formula; space group; functional; CIELAB lightness; a* value; CIE b*; chroma in the CIE L*a*b* colour space
hexagonal Nb4GeC3; P63/mmc, #194; r²SCAN; 81; -1; 4; 4
orthorhombic Ba3Zn3Ge2; Cmcm, #63; r²SCAN; 72; 3; 1; 3
Sc2Ga3Al3; Pmmm; r²SCAN; 85; -3; -2; 3
orthorhombic ScMg2Pd2Zn; Pmc21, #26; r²SCAN; 84; 0.00; 8; 8
tetragonal Gd5Mg3; P4/mmm, #123; r²SCAN; 79; -1; 4; 4
CuAg4S2; R-3m; r²SCAN; 63; 1; 5; 6
rhombohedral La3Ir7Ge2; R-3m, #166; r²SCAN; 83; 0.00; 7; 7
orthorhombic Mg6Rh5Au; Cmmm, #65; r²SCAN; 82; 0.00; 6; 6
Ta5Ga2Ge; I4/mcm; r²SCAN; 75; 0.00; 3; 3
tetragonal ScNiPtZn; I-4m2, #119; r²SCAN; 79; 1; 10; 10
monoclinic Ca3MgN2; C2/m, #12; r2SCAN+rVV10; 53; -5; -7; 9
tetragonal Ca8P5Se; I-4, #82; r²SCAN; 57; 0.00; -15; 15
orthorhombic LaCo2Si4; Pnma, #62; r²SCAN; 77; 0.00; 2; 2
trigonal CaLaIn; P3m1, #156; r²SCAN; 78; -1; 7; 7
tetragonal Ca2ZnIn8; P4/mmm, #123; r²SCAN; 91; 2; 1; 2
orthorhombic SrIrSi; Cmce, #64; r²SCAN; 70; 3; 6; 7
triclinic Ni2AuSe4; P-1, #2; r²SCAN; 71; 0.00; 12; 12
tetragonal Ba2CuZn7; P-4m2, #115; r²SCAN; 85; -2; 4; 5
tetragonal BaRhAgSn2; I-4m2, #119; r²SCAN; 68; 0.00; -4; 4
Ta3NbAu; P-1; r²SCAN; 81; 2; 5; 6
tetragonal Ca2AuGa4Al3; P-4m2, #115; r²SCAN; 80; 0.00; -6; 6
hexagonal Ru6ZnP4; P-6m2, #187; r²SCAN; 78; 0.00; 5; 5
orthorhombic Sr2Al3; Fdd2, #43; r²SCAN; 82; -1; 6; 6
tetragonal TaCo2Rh; P4/mmm, #123; r²SCAN; 83; 1; -2; 2